DFT results

A C substitutional adjacent to a N substitutional (C_Si–N_Si) in diamond cubic Si (#227) (charge 0, spin 1/2, about C3v symmetry, nucleus: Si with 1 C at 1.90 Å and 3 Si at 2.38 to 2.41 Å, 1.9 Å from the atom with the most spin, mean of 3 alike) was studied in DD-PBE0 on HSE06 geometries (remark: sensitive to the k-mesh; rough, as it's sensitive to the k-mesh; the isotropic part lacks core polarization), where its isotropic part of the ²⁹Si hyperfine tensor equals 22.3 MHz and its silicon-29 dipolar hyperfine coupling constant (A∥ − A_iso)/2 equals 0.24 MHz.
Within PBEsol on HSE06 geometries, interstitial Si in zinc-blende SiGe (F-43m) (an ordered alloy, charge +1, spin 1/2, about C1 symmetry, nucleus: Si with 5 Ge at 2.37 to 2.69 Å, 4.88 Å from the atom with the most spin) (remark: this charge is never the stable one; sensitive to the k-mesh; rough, as it's sensitive to the k-mesh; the isotropic part lacks core polarization) is found to have an isotropic part of the ²⁹Si hyperfine tensor of -10.1 MHz and a silicon-29 dipolar hyperfine coupling constant (A∥ − A_iso)/2 of -2.94 MHz.
Within r2SCAN on HSE06 geometries, B substituting for C adjacent to B substituting for C (B_C–B_C) in 4H-SiC (4H polytype, charge -1, spin 1/2, on the quasi-cubic site of C and the quasi-cubic site of C, about Cs symmetry, nucleus: Si with 4 C at 1.88 to 1.89 Å, 4.78 Å from the atom with the most spin, mean of 2 alike) (remark: the isotropic part lacks core polarization) is found to have an isotropic part of the ²⁹Si hyperfine tensor of -6.38 MHz and a silicon-29 dipolar hyperfine coupling constant (A∥ − A_iso)/2 of -1.66 MHz.
Nb on Si's site in α-quartz SiO2 (P3221) (charge -1, spin 1, about C2 symmetry, nucleus: Si with 4 O at 1.58 to 1.63 Å, 3.2 Å from the atom with the most spin, mean of 2 alike) was studied in DD-PBE0 on HSE06 geometries (remark: the isotropic part lacks core polarization), where its isotropic part of the ²⁹Si hyperfine tensor equals -8.54 MHz and its silicon-29 dipolar hyperfine coupling constant (A∥ − A_iso)/2 equals -0.73 MHz.
As substituting for Si (As_Si) in β-Si3N4 (charge -2, spin 1/2, about C1 symmetry, nucleus: Si with 4 N at 1.64 to 1.78 Å, 3.54 Å from the atom with the most spin) was studied in HSE06 hybrid DFT (remark: this charge is never the stable one; the isotropic part lacks core polarization), where its isotropic part of the ²⁹Si hyperfine tensor equals 3.91 MHz and its silicon-29 dipolar hyperfine coupling constant (A∥ − A_iso)/2 equals -1.82 MHz.
A vacant O site adjacent to a vacant O site (Va_O–Va_O) in hafnon (HfSiO4) (charge -1, spin 1/2, about C1 symmetry, nucleus: Si with 3 O at 1.69 to 1.70 Å, 3.02 Å from the atom with the most spin) was studied in HSE06 hybrid DFT (remark: this charge is never the stable one; the isotropic part lacks core polarization), where its isotropic part of the ²⁹Si hyperfine tensor equals 77.2 MHz and its silicon-29 dipolar hyperfine coupling constant (A∥ − A_iso)/2 equals -5.76 MHz.
Within r2SCAN on HSE06 geometries, a vacant O site adjacent to a vacant Si site (Va_O–Va_Si) in Si2N2O (#36) (charge -1, spin 1/2, about C1 symmetry, nucleus: Si with 1 O at 1.63 Å and 3 N at 1.69 to 1.76 Å, 1.69 Å from the atom with the most spin) (remark: the isotropic part lacks core polarization) is found to have an isotropic part of the ²⁹Si hyperfine tensor of 32.5 MHz and a silicon-29 dipolar hyperfine coupling constant (A∥ − A_iso)/2 of -2.03 MHz.